Simulation summary

KNa<sub>2</sub>YCl<sub>6</sub> (R3), (0001) plane strained biaxially by +3%, remaining dimensions unchanged; DFT-r2SCAN; strain energy per atom 5.901 meV per atom; mean in-plane normal stress in the tension-positive convention 1.261 GPa
CaGeO<sub>3</sub> wollastonite (P-1), +2.4% biaxial strain parallel to (001); DFT-PBEsol; strain energy per atom 7.659 meV per atom; mean in-plane normal stress in the tension-positive convention 3.683 GPa